Computed values

Calculations on the acac-release step BHOC(CH₃)(CHC(CH₃)(O))* ⟶ acac* + BH* at the Pt(111) surface (acac: acetylacetonate) with harmonic transition-state theory on optB88-vdW//rev-vdW-DF2 (remark: the same calculation in rev-vdW-DF2 missed its lab check on barriers) yield a log10 of the forward rate constant in s⁻¹ (200 °C) of 1.6, a log10 of the forward rate constant in s⁻¹ (300 °C) of 3.6, a log10 of the forward rate constant in s⁻¹ (400 °C) of 5.0 and a log10 of the backward rate constant in s⁻¹ (300 °C, per site at unit coverages) of 8.0.

With r²SCAN, we obtain for an additional Cl atom in a-Ir₄₅Ta₅₅ (average of cells, highest saddle of the minimax percolating path) (remark: a learned potential made the glass) a distance from Cl to the nearest host atom of 2.32 Å and a coordination number of Cl of 5.7.

With HSE, we obtain for the arsenic-fluorine pair (As_N–F_N) in wurtzite GaN (P6₃mc, no. 186) (charge +1, spin 1/2, about C1 symmetry, nucleus: As with 4 Ga at 2.27 to 2.31 Å, part of the defect, 2.28 Å from the atom with the most spin) (remark: this charge is never the stable one; the isotropic part lacks core polarization; in a test radical the isotropic part was over 25% off the all-electron value) an isotropic ⁷⁵As hyperfine coupling a of 30.1 MHz and an axial ⁷⁵As hyperfine coupling b (A∥ = a + 2b) of 10.2 MHz.

Calculations on a boron dopant on an oxygen site in ordered Mg₀.₅Zn₀.₅O (Pmc2₁, no. 26) (ordered alloy, substitution at a 2a site surrounded by 2 magnesium and 2 zinc atoms on average 1.98 Å away, atoms exchanged with the pure elemental phases) with HSE (remark: an unsure finite-size correction; not checked against measurements) yield a formation energy with Fermi level at valence band top (charge +5) of -4.43 eV.

With r2SCAN on r2SCAN+rVV10 geometries, we obtain for the reaction Ge-O + CH3OH → Ge-OCH3 + H-O of one molecule with one Ge-O bond in amorphous GeO2 (lowest found in a search over such bonds) (remark: the same calculation in r2SCAN+rVV10 missed its lab check on reaction energies; a learned potential made the glass; the attacked bond doesn't fully break) a reaction energy (from the free gas and the empty glass, negative if favourable) of -0.56 eV.

Calculations on Sn dissolved in TaN (P-6m2, no. 187) (Δμi ≤ 0 and vacancy E_f ≥ 0 as the only bounds on the rich limits, no limits from other compounds) with optB86b-vdW on r2SCAN geometries (remark: the same calculation in r2SCAN missed its lab check; may not be converged with the cell's size; this route is in doubt) yield an equilibrium activation energy of diffusion by N vacancies, from its most stable site (Ta-rich) of 10.35 eV and an equilibrium activation energy of diffusion by N vacancies, from its most stable site (N-rich) of 18.36 eV.

With HISS, we obtain for a tantalum dopant on a gallium site in zinc blende GaP (μ_tot(q = 0) = 2 μB, μ_tot(q = -1) = 1 μB) (remark: the spin is unsure; one charge would lose its carrier to a band; such values missed their lab check) a relaxation energy (charge 0, from the geometry of charge -1) of 0.08 eV, a Huang Rhys factor (charge 0, from the geometry of charge -1) of 3.0, an effective phonon energy (charge 0, along the 0/-1 configuration coordinate) of 24 meV, a relaxation energy (charge -1, from the geometry of charge 0) of 0.08 eV, a Huang Rhys factor (charge -1, from the geometry of charge 0) of 2.9 and an effective phonon energy (charge -1, along the 0/-1 configuration coordinate) of 24 meV.

With HISS, we obtain for near-interface Ta_Hf in an a-HfO₂/a-InGaZn₄O₇ stack (0.8 Å into the amorphous HfO2 from interface 1, at a site bonded to 5 O, Fermi level at the VBM of amorphous InGaZn4O7, against bcc Ta and hcp Hf) (remark: one site in one model; includes a wider rearrangement of the stack; a hybrid's energy for a metal is a doubtful reference; not checked against measurements) a formation energy (charge +1) of -2.51 eV.

With r2SCAN with semicore states, we obtain for an O atom (bonded to 3 In at 2.04 to 2.12 Å) in non-crystalline In–Ga–Zn oxide with [In]:[Ga]:[Zn] = 10:1:1 (quenched, defect-free, sample ID 6) (remark: such values missed their lab check; a learned potential made the glass) a quadrupole coupling C_Q of ¹⁷O of 5.46 MHz.

With PBE0-D4//rev-vdW-DF2, we obtain for solid Ti(hmds)2(NMe2)Cl (molecular crystal, space group P21/c, 8 formula units per primitive cell, hypothetical packing copied from the Zr analogue) (remark: the same calculation in rev-vdW-DF2 missed its lab check on differences between like compounds) a static sublimation energy (no vibrations) of 110.4 kJ/mol, a sublimation enthalpy at 298 K (estimated as the static energy minus 2RT) of 105.5 kJ/mol and a D4 dispersion part of the static sublimation energy of 130.1 kJ/mol.

Calculations on a vacuum-separated Hf₀.₅Zr₀.₅O₂ (111) slab containing 6 cation planes and constructed from the non-centrosymmetric orthorhombic structure (space group Pca2_1) (polar c axis, alternate Hf and Zr layers, 1 × 2 in-plane cell, OH⁻/H⁺ passivation (2 of each, OH⁻ on the positive face, H⁺ on the negative face), 2 Y-for-Hf substitution and 1 O vacancy per 91 Å² cell, dopants in the middle of the film) with r2SCAN+rVV10 (remark: not checked against measurements; sensitive to the arrangement of H; its sign can depend on which middle layer the dopants took) yield a change on doping in the vacuum-level step (polarization's positive face minus polarization's negative face) of 0.07 eV.

Calculations on Mn on B's site in BN (F-43m) (charge +1, spin 1/2, about D2d symmetry, nucleus: N with 3 B at 1.55 to 1.57 Å and 1 Mn at 1.75 Å, 1.75 Å from the atom with the most spin, mean of 4 alike) with HSE yield a principal ¹⁴N hyperfine value (smallest in size) of -1.47 MHz, a principal ¹⁴N hyperfine value (middle in size) of -4.42 MHz, a principal ¹⁴N hyperfine value (largest in size) of -8.12 MHz and a core-polarization part of the isotropic ¹⁴N hyperfine coupling of 1.65 MHz.